First-principles data

PET-OMat-S (machine-learned potential) gives Cu₂Ag₂TiTe₄ [C2] a G_VRH of 16.79 GPa, an E_Hill of 44.45 GPa, a highest phonon frequency at q = 0 for the cell used in the calculation of 252.7 cm^-1, an energy of mixing ΔE_mix (reference states: Cu₄TiTe₄ and Ag₄TiTe₄, both in space group I-42m) of 3.357 meV atom⁻¹, a Voigt-Reuss-Hill Poisson ratio ν_VRH of 0.324 and a polycrystalline longitudinal elastic wave velocity vl of 3.231 km/s.